First-principles data

At the optB86b-vdW level, O substituting for N (next to 6 Ta) in Ta2NbCN2 (P3m1) (1 in 8) (remark: doubtful: it includes the strain energy of another functional's geometry) shows an energy of substitution of -1.61 eV.

According to vdW-DF-C09, a lead-on-bismuth substitution in Pd3Bi3Sb (R-3) (on 1 of 12 sublattice sites) (remark: doubtful: it includes the strain energy of another functional's geometry) has an energy of substitution of 0.04 eV.

According to r2SCAN+SOC, a zirconium-on-hafnium substitution (site 3 of 3) in Hf3Ti3C2N4 (P3m1) (on 1 of 12 sublattice sites) has an energy of substitution of 0.16 eV.

At the DFT-HSE06 level, Si substituting for Ga in Cu6ZnGa (P-6m2) (1 in 6) shows an energy of substitution of 0.34 eV.

At the rVV10 level, a tellurium-on-sulfur substitution (site 2 of 5) in Sn3Ge2S5Se5 (P1) (on 1 of 10 sublattice sites) shows an energy of substitution of 0.71 eV.

At the DFT-PBEsol level, Pd substituting for Co in ScZrRuCo (F-43m) (1 in 8) (remark: doubtful: the cells may be in different spin or electronic states, so their differences needn't come from the stated change) shows an energy of substitution of -0.74 eV.

According to MACE-MPA-0 (machine-learned potential), Pt substituting for Ni (site 1 of 2) in Ni2Si (Pnma) (1 in 16) has an energy of substitution of 0.13 eV.

According to r2SCAN+rVV10, a chromium-on-titanium substitution in ilmenite-type magnesium titanate (on 1 of 8 sublattice sites) has an energy of substitution of 4.06 eV.

At the DFT-PBEsol level, Hg substituting for B in BaSb2B2O7 (R32) (1 in 6) shows an energy of substitution of 7.07 eV.

According to DFT-r2SCAN, a tantalum-on-titanium substitution in P-Ti3AlC (on 1 of 24 sublattice sites) has an energy of substitution of 0.75 eV.

According to WC, a phosphorus-on-sulfur substitution in TaNb4Se2S2 (C2/m) (on 1 of 6 sublattice sites) (remark: doubtful: it includes the strain energy of another functional's geometry) has an energy of substitution of 0.36 eV.

According to vdW-DF-cx, a germanium-on-carbon substitution in Si5C (Cmc21) (on 1 of 6 sublattice sites) (remark: doubtful: it includes the strain energy of another functional's geometry) has an energy of substitution of -1.06 eV.

According to DFT-r2SCAN, a chlorine-on-sulfur substitution in Ta2NbIn2S6 (C2) (on 1 of 18 sublattice sites) (remark: doubtful: it includes the strain energy of another functional's geometry) has an energy of substitution of -0.04 eV.

At the SevenNet-0 (machine-learned potential) level, an aluminum-on-silicon substitution (site 1 of 2) in ordered Sn0.25Si0.25Ge0.5 (P-4m2) (on 1 of 8 sublattice sites) shows an energy of substitution of -0.14 eV.

According to DFT-r2SCAN, Si substituting for Be in BeO (P42/mnm) (1 in 16) has an energy of substitution of 6.60 eV.

According to DFT-HSE06, a titanium-on-molybdenum substitution in Mo3Te4 (R-3) (on 1 of 12 sublattice sites) (remark: doubtful: it includes the strain energy of another functional's geometry) has an energy of substitution of -0.79 eV.

According to rMS-RPBEl, a rhenium-on-copper substitution (site 1 of 2) in famatinite Cu3SbS4 (on 1 of 12 sublattice sites) (remark: doubtful: it includes the strain energy of another functional's geometry) has an energy of substitution of 1.63 eV.

At the OFR2 level, Ir substituting for V in LuVO4 (C2/c) (1 in 4) (remark: doubtful: it includes the strain energy of another functional's geometry) shows an energy of substitution of 7.97 eV.

At the PET-OMat-S (machine-learned potential) level, a strontium-on-yttrium substitution in YAg2Si2 (I4/mmm) (on 1 of 5 sublattice sites) shows an energy of substitution of 0.61 eV.

At the DFT-PBEsol level, a bromine-on-phosphorus substitution (4-fold site) in molybdenum diphosphide (Cmc21) (on 1 of 24 sublattice sites) shows an energy of substitution of 2.29 eV.

At the MACE-MPA-0 (machine-learned potential) level, a hafnium-on-tin substitution in kesterite AgCuZnSnSe4 (on 1 of 4 sublattice sites) shows an energy of substitution of -1.86 eV.

At the DFT-PBEsol level, Fe substituting for Pd in A15 V3Pd (Pm-3n) (1 in 8) shows an energy of substitution of -0.39 eV.

According to mBEEF, a platinum-on-silver substitution in La6AuAg (C2/m) (on 1 of 4 sublattice sites) has an energy of substitution of -2.02 eV.

At the rev-vdW-DF2 level, a zinc-on-aluminum substitution (site 2 of 4) in ordered AlTe0.5Se0.5 (P3m1) (on 1 of 16 sublattice sites) (remark: doubtful) shows an energy of substitution of 0.65 eV.

At the DFT-HSE06 level, a ruthenium-on-hafnium substitution in HfNi2Si2 (I4/mmm) (on 1 of 5 sublattice sites) shows an energy of substitution of 3.01 eV.

According to DFT-r2SCAN, In substituting for Au in Au (Fm-3m) (1 in 27) (remark: doubtful) has an energy of substitution of -0.83 eV.

At the MS1 level, Zn substituting for Ni in NiAl3 (Pnma) (1 in 8) (remark: doubtful: it includes the strain energy of another functional's geometry) shows an energy of substitution of 2.06 eV.

According to optB86b-vdW, As substituting for Se (site 1 of 3) in Ag3BiSe4 (Pmn21) (1 in 16) (remark: doubtful: it includes the strain energy of another functional's geometry) has an energy of substitution of 0.69 eV.

At the DFT-r2SCAN level, a copper-on-palladium substitution (site 1 of 7) in Pd14ZnAs (Amm2) (on 1 of 28 sublattice sites) shows an energy of substitution of -0.17 eV.

According to DFT-PBEsol, Ag substituting for Mg in SrMgAl4 (P-3m1) (1 in 9) has an energy of substitution of 0.46 eV.

According to r2SCAN+rVV10, an antimony-on-tin substitution in PbSnTe2 (Amm2) (on 1 of 6 sublattice sites) (remark: doubtful) has an energy of substitution of 0.72 eV.

According to MACE-MPA-0 (machine-learned potential), a cadmium-on-gold substitution (site 1 of 3) in Au5Cu3 (Cmmm) (on 1 of 20 sublattice sites) has an energy of substitution of -0.22 eV.